Simulation summary

TaHf2Si3C6 (P3m1, No. 156) by PET-MAD-S 1.6 (machine-learned potential) => lowest Γ-point phonon frequency excluding acoustic modes (imaginary reported as negative) 42.17 cm^-1
ScAl4GaN6 (P3m1) by r2SCAN+rVV10 => mh* (harmonic average over directions) 0.848 mₑ